AlH<sub>2</sub>* on Mo(110) by rev-vdW-DF2 (remark: some starts fell apart, so it may be short-lived) => shortest bond from adsorbate Al to surface Mo 2.60 Å, shortest bond from adsorbate H to surface Mo 1.83 Å, longest Al-H bond length within the adsorbate 1.80 Å